{"compound": "polar orthorhombic (Pca21) ZrO2 with Ge on 6.25% of the cation sites", "system": "(111) film at +1% biaxial strain, one quasi-random Zr30Ge2O64 cell, uniform polarization reversal with the polar and spacer layers swapping roles", "method": "DFT (r2SCAN)", "remark": "not checked against measurements", "polarization switching barrier [meV per formula unit]": 12.2, "E_reversed − E_initial (dopants fixed in place) [meV per formula unit]": 0.0, "c-axis spontaneous polarization, half the polarization change on switching [μC cm⁻²]": 37.2}
{"compound": "bare Mo(110)", "system": "C atom (bonded to 2 H and C, and to 3 Mo of the surface) of intact adsorbed C2H4, coverage 0.89 per nm²", "method": "r²SCAN+rVV10", "remark": "at best metastable, as a reacted form is lower", "shortest C–H bond length [Å]": 1.10, "max. C-H bond distance [Å]": 1.14, "interatomic distance between bonded C atoms [Å]": 1.50, "shortest C(adsorbate)–Mo(surface) bond length [Å]": 2.37, "d_max(C–Mo) to the surface [Å]": 2.47, "vertical distance above the highest heavy atom of the adsorbate-free surface [Å]": 1.8}
{"compound": "hydrogen transfer from adsorbed SiH₂N(C(CH₃)(NCH₃))(CH₃) to the Ni(111) surface leaving adsorbed SiHN(C(CH₃)(NCH₃))(CH₃)", "method": "harmonic transition-state theory on optB88-vdW//rev-vdW-DF2", "remark": "the same calculation in rev-vdW-DF2 missed its lab check on barriers", "200 °C forward rate constant, log10(k/s⁻¹)": 11.7, "300 °C forward rate constant, log10(k/s⁻¹)": 11.8, "400 °C forward rate constant, log10(k/s⁻¹)": 11.9, "log₁₀(k_−1/s⁻¹), reverse step, per site with θ = 1 for each reacting adsorbate, T = 300 °C": 9.4}
{"compound": "a-InGaZnO₄ cooled at a rate of 270 × 10¹² K/s", "system": "In atom (bonded to 5 O; 3.65 Å from the defect) at an O vacancy (charge 0; the missing O was bonded to 1 In, 1 Ga and 1 Zn; nearest metals Ga at 1.6 Å, In at 2.4 Å, Zn at 2.5 Å, Zn at 2.8 Å and In at 3.0 Å)", "method": "DFT (r2SCAN)", "remark": "such values missed their lab check, which had only other elements; a learned potential made the glass; it may ionize in a larger cell; the sign means little, as η is near 1", "quadrupole coupling constant C_Q of ¹¹⁵In [MHz]": -175, "electric-field-gradient (EFG) asymmetry η": 0.92}
{"compound": "first transition state in the aqueous cleavage of the B-N bond of B(OH)2-NHBH2 (a cluster model of boron nitride) by acid hydrolysis with H3O⁺", "system": "3 further explicit waters, etchant at 1 mol/L, associative path; at this point: B-O forms", "method": "B3LYP-D4/C-PCM", "internuclear distance of the scissile B–N bond to the leaving group [Å]": 1.477, "abs(ν_imag) [cm⁻¹]": 211, "length of the partially formed B-O bond [Å]": 1.939, "angle between the forming bond and the leaving-group bond [deg]": 99}
{"compound": "the gas-phase dissociative ionization e⁻ + Hf(NH2) → Hf⁺ + NH2 + 2 e⁻", "method": "PBE0-D3(BJ)//ωB97X-D3(BJ)", "remark": "not checked against measurements; an atom's spin-orbit lowering may be too small", "minimum energy thermochemically required for the reaction at 0 K [eV]": 10.94}
{"compound": "isolated slab with 4 metal-atom layers built from bulk P21/c HfO₂ in the (011) orientation", "system": "pristine surface", "method": "one-shot HSE06 on r²SCAN+rVV10 orbitals and geometries", "remark": "not checked against measurements; the k-mesh can miss a band edge", "ionization energy averaged over both surfaces [eV]": 7.22, "mean electron affinity of the two faces [eV]": 1.64, "computed VBM–CBM gap (counting any surface states) [eV]": 5.58}
{"compound": "ordered Hf₀.₅Zr₀.₅O₂", "space_group": "#4", "system": "Y atom occupying a Hf lattice site, alloy with an ordered atomic arrangement", "method": "DFT (r2SCAN)", "nearest-neighbour Y–O distance, charge state 0 [Å]": 2.16, "Δr(Y) from the lattice site, q = 0 [Å]": 0.03}
{"compound": "gas-phase DEA reaction SiClBrI + e⁻ → SiClBr⁻ + I", "method": "r²SCAN-D4//ωB97X-D3(BJ)", "remark": "not checked against measurements", "minimum energy thermochemically required for the reaction at 0 K [eV]": 0.24}
{"compound": "Co segregant at the Ti-terminated Mo(110)/TiN(111) coincidence interface", "system": "A = 0.98 nm² per solute, coincidence lattice of 14:13 surface meshes, azimuthal rotation 0.8°, TiN strained by 0.2% and -2.7%", "method": "DFT (r2SCAN)", "remark": "this method missed its lab check; an idealized interface, with no sites tried inside the TiN", "solute-induced change in the work of separation per solute atom in the Rice-Wang model, solute on the Mo side after fracture (negative = embrittling) [eV]": -0.18, "change in work of separation per area for cleavage that leaves the solute on molybdenum [J m-2]": -0.03}
{"compound": "non-crystalline Al₂O₃ with 7.2 surface OH groups per square nanometer", "system": "reaction C11H19O2* + H* → Hthd at a full inhibitor layer of 2,2,6,6-tetramethyl-3,5-heptanedione (enol) (bound by Hthd + OH* → C11H19O2* + H2O; 1.8 per nm²), supercell area of 1.11 nm²", "method": "rev-vdW-DF2//r²SCAN+rVV10", "remark": "r2SCAN+rVV10 missed its lab check on layers' densities and losses; one patch of a glass that a learned potential made; the slab has a lower form", "reaction energy with products adsorbed [eV]": 1.30, "energy of reaction to the separated products [eV]": 2.66, "desorption energy E_des of the gas-phase product [eV]": 1.37}
{"compound": "amorphous oxide with a metal composition of In:Ga:Zn = 2:2:1", "system": "O atom (bonded to 1 In, 1 Ga and 1 Zn at 1.85 to 2.05 Å), undefected host, quenched structure no. 6", "method": "DFT (r2SCAN)", "remark": "such values missed their lab check; a learned potential made the glass", "oxygen-17 quadrupolar coupling C_Q [MHz]": 5.22, "electric-field-gradient (EFG) asymmetry η": 0.19}
{"compound": "one Mo atom on free-standing graphene with a single C vacancy, at 2% biaxial tension", "method": "r²SCAN+rVV10", "remark": "not checked against measurements; leaving the opening costs more", "penetration barrier through the sheet from the landing site [eV]": 3.71}
{"compound": "Al₂NiSc", "space_group": "#63", "method": "PBEsol + Boltzmann transport", "remark": "the same calculation in r2SCAN missed its lab check", "phonon-limited electrical resistivity along a at 673 K [μΩ cm]": 29.8, "b-axis phonon-limited resistivity at 673 K [μΩ cm]": 52.1, "c-axis phonon-limited resistivity at 673 K [μΩ cm]": 63.4, "direction-averaged phonon-limited resistivity at 673 K [μΩ cm]": 43.8}
{"compound": "wurtzite GaN doped with 33.3% In on the cation sites", "system": "(0001)-oriented film at +3% epitaxial strain, biaxial, one Ga₃₂In₁₆N₄₈ special quasirandom structure, uniform switching through the hexagonal layered (h-BN-type) phase", "method": "DFT (r2SCAN)", "remark": "not checked against measurements", "polarization switching barrier [meV per formula unit]": 381.4, "E_reversed − E_initial (dopants fixed in place) [meV per formula unit]": 0.2, "c-axis spontaneous polarization, half the polarization change on switching [μC cm⁻²]": 112.3}
{"compound": "reaction cymene* → cyclo[C(C(CH3)2)CHCHC(CH3)CHCH]* + H* on Ru(0001)", "system": "cymene: p-cymene", "method": "rev-vdW-DF2", "remark": "this method missed its lab check", "activation barrier relative to the adsorbed reactant [eV]": 0.11, "apparent activation energy relative to the gas-phase reactant [eV]": -2.64}